DFT results

Compound & System & Method & Remark & Result \\
\hline
In-Ga-Zn oxide (amorphous, 4:1:1 metal atomic ratio) & O atom (bonded to 3 In; 3.01 Å from the defect) at an O vacancy holding two H (charge +2; as one H on metal and a hydroxyl; the missing O was bonded to 4 In; nearest metals In at 2.1 Å, In at 2.2 Å, In at 2.3 Å, In at 2.7 Å and In at 3.6 Å) & HSE06 on r²SCAN geometries & such values missed their lab check; a learned potential made the glass; includes a lasting rearrangement of the glass & ¹⁷O quadrupole coupling C_Q (eQV_zz/h) 6.37 MHz \\
In-Ga-Zn oxide (amorphous, 1:3:2 metal atomic ratio) & O atom (bonded to 1 In, 1 Ga and 1 Zn; 3.77 Å from the defect) at an O vacancy (charge 0; the missing O was bonded to 2 In, 1 Ga and 1 Zn; nearest metals In at 1.8 Å, In at 1.9 Å, Ga at 2.2 Å, Zn at 2.5 Å and Ga at 3.6 Å) & r2SCAN meta-GGA & such values missed their lab check; a learned potential made the glass & ¹⁷O quadrupole coupling C_Q (eQV_zz/h) 5.33 MHz; asymmetry parameter η of the electric field gradient tensor 0.33 \\